Computed values

[DD-RSH-CAM] CsIF in I4/mmm: calculated minimum direct band gap = 4.820 eV
[HSE06 hybrid DFT] Bi2In2S5O in P1, No. 1: calculated minimum direct band gap = 2.442 eV
[DFT-LDA] Ga2AlNP2 in I-4m2, No. 119: calculated minimum direct band gap = 0.687 eV
[WC] Be2CuInS4 in I-42m, No. 121: calculated minimum direct band gap = 1.570 eV